First-principles data

compound, symmetry, case, functional, remark, result
CdSnBi2, I-42d, "(110) slab, 7.1-Å-thick slab", mBEEF, -, N(E) within ~0.2 eV of E_F 0.144 states/eV per atom
Ca2Au2PSb, P3m1, -, DFT-HSE06, -, N(E) within ~0.2 eV of E_F 0.044 states/eV per atom
KNaZn3O4, Cm, "neutral Na-on-Zn antisite (site 2 of 3), 27-atom cell", DFT-r2SCAN, -, mean radial displacement of the defect's first coordination shell (positive outward) 0.223 Å; largest displacement of a host atom 0.313 Å
NaNb3O8, Pmmn, "Cl-on-O substitution (site 4 of 5), site fraction 1/32", DFT-HSE06, doubtful: it includes the strain energy of another functional's geometry, energy of substitution 4.64 eV
Pt5Ni, P-62m, "(10-10) slab, 8.1-Å-thick slab", PBEsol+DMFT, -, largest paramagnetic-state d-shell local moment at long times 0.469 μ_B; largest instantaneous d-shell moment m_inst 1.062 μ_B; mass enhancement m*/m 1.270
TiPd4Au3, C2/m, "In-on-Au substitution (next to 4 Au and 8 Pd), site fraction 1/12", DFT-PBEsol, -, energy of substitution -1.17 eV
Ti6CoCu5, C2/m, "(001) slab, 12.6-Å-thick slab", DFT-PBEsol, -, average distance from each atom to its closest neighbor 2.493 Å; distance between the top and bottom atomic planes of the slab 10.53 Å; closest atom–atom distance 2.364 Å
Ni2SnSb, P-6m2, "neutral vacancy on the Ni sublattice, 32-atom simulation cell", AM05, -, N(E) within ~0.4 eV of E_F 0.514 states/eV per atom
Sc2InSe, R-3m, "Ga substituting for In, 1 in 7", DFT-HSE06, -, energy of substitution -0.04 eV
CuTa2O6, P-1, "Ti substituting for Ta, 1 in 8", DFT-r2SCAN, not the ground state; doubtful: two programs disagree under PBEsol, net magnetic moment of the simulation cell (spin only) 3 μ_B
InTaO4, Pnc2, "Hg-on-In substitution, site fraction 1/4", DFT-PBEsol, -, net magnetic moment of the simulation cell (spin only) 1 μ_B; maximum atom-resolved spin moment 0.232 μ_B
In2ZrI6, R-3, "sheet, 2 layers", rVV10, -, computed energy gap 1.40 eV